Computed values

1. C6H4CuN5 (#2), (011) face, outermost layer half a layer of H, subsurface H, from the bulk band edges: r2SCAN+rVV10 E_vac − E_VBM 4.12 eV
2. NaBr·2H2O (#14), (100) face, outermost layer 2 H, subsurface Br, from the bulk band edges: r2SCAN+rVV10 E_vac − E_VBM 6.60 eV